r2SCAN meta-GGA predicts that an In atom (bonded to 5 O and 1 H; to 5 O without the defect; 2.14 Å from the defect) at interstitial H (charge -1; as H on metal; nearest metals Zn at 1.6 Å, In at 2.1 Å, In at 2.9 Å, In at 3.0 Å and In at 3.1 Å) in amorphous InGaZnO_x (In/Ga/Zn molar ratio 4/2/3) (remark: such values missed their lab check, which had only other elements; a learned potential made the glass; usually not the lowest form at this charge) has a quadrupole coupling C_Q of ¹¹⁵In of -155 MHz and a field-gradient asymmetry η of 0.25.
r2SCAN-D4//ωB97X-D3(BJ) gives the gas-phase dissociative electron attachment e⁻ + MeOCH2CH2OMe → CH3OCH2CH2⁻ (as loosely held pieces) + OCH3 (parent molecule: 1,2-dimethoxyethane) (remark: not checked against measurements) a thermochemical threshold energy at 0 K of 2.28 eV.
rev-vdW-DF2 predicts that CH3CHC(C)O(ads) → CH2CHC(C)O(ads) + H(ads) on the Mo(321) surface (remark: this method missed its lab check) has an activation barrier from the adsorbed reactant of 0.38 eV.
LAK on r2SCAN geometries gives an O atom (bonded to 3 Ga; 3.06 Å from the defect) at interstitial H (charge -1; as a hydroxyl; nearest metals Ga at 2.4 Å, Ga at 2.6 Å, Ga at 2.7 Å, Ga at 2.8 Å and Ga at 2.9 Å) in amorphous Ga2O3 (a-Ga2O3) (remark: such values missed their lab check; a learned potential made the glass; metals trap two of the electrons, and in HSE06 such forms are almost never as stable as charge +1; includes a lasting rearrangement of the glass) a quadrupole coupling C_Q of ¹⁷O of 5.80 MHz.
ωB97X-D3(BJ) predicts that gaseous BCl3(PH3)⁻ (doublet, anion of: trichloro(phosphine)boron) has a zero-point energy of 0.868 eV, a lowest harmonic wavenumber of 129 cm-1 and a highest harmonic wavenumber of 2440 cm-1.
r2SCAN+rVV10 predicts that an isolated slab with 8 metal-atom layers built from bulk ferroelectric Pca21 HfO2 in the (110) orientation (polar axis c, with 3 × (O added as a peroxide) on each face per 36 Å² cell) (remark: not checked against measurements) has an effective coordination number in cation layer 1 (counted from the face with the higher vacuum level) of 6.1, an effective coordination number in cation layer 2 (counted from the face with the higher vacuum level) of 7.1, an effective coordination number in cation layer 3 (counted from the face with the higher vacuum level) of 6.8, an effective coordination number in cation layer 4 (counted from the face with the higher vacuum level) of 6.8, an effective coordination number in cation layer 5 (counted from the face with the higher vacuum level) of 6.8 and an effective coordination number in cation layer 6 (counted from the face with the higher vacuum level) of 6.8.
r2SCAN ΔSCF on r2SCAN+rVV10 geometries gives an N atom (bonded to 2 C and Zr, and to Ti of the surface; one of 3 alike) of intact adsorbed Zr(NMe2)4 on clean TiN(100) (coverage 0.86 per nm²) (remark: its lab check passed, but had no case like this; the hole is probably overscreened in this small cell) a core-level N 1s binding energy (from the Fermi level, calibrated to one measured line) of 399.14 eV, a core-level N 1s binding-energy shift (relative to the substrate's own line) of 1.92 eV and a final-state (screening) part of the N 1s shift (relative to the substrate's own line) of 1.22 eV.
ωB97X-D3(BJ) predicts that gaseous SnF4(AsH3)⁺ (doublet, in loosely held pieces, cation of: (arsine)tetrafluorotin) has a Hirshfeld charge on the Sn atom of 1.03 e, a least positive Hirshfeld charge on one F atom of -0.23 e, a most positive Hirshfeld charge on one F atom of -0.22 e, a Hirshfeld spin population on the Sn atom of 0.01, a lowest Hirshfeld spin population on one F atom of 0.00 and a highest Hirshfeld spin population on one F atom of 0.05.